1. the reaction CH3O* → CH3* + O* on Al/Cu-terminated θ-CuAl2(101): rev-vdW-DF2 C-O bond length in the transition state (breaking bond) 2.17 angstrom, ν_imag of the transition state (magnitude, slab frozen) 360 cm^-1, transition-state net Bader charge of the adsorbate -1.43 e, ΔZPE‡ (forward) -0.14 eV
2. CH₃CCHC(CH₃)O_ads → CH₃CCHCCH₃_ads + O_ads on aluminum-terminated Ni₂Al₃(101̄1): rev-vdW-DF2 C-O bond length in the transition state (breaking bond) 2.02 angstrom, ν_imag of the transition state (magnitude, slab frozen) 220 cm^-1, transition-state net Bader charge of the adsorbate -2.62 e, ΔZPE‡ (forward) -0.06 eV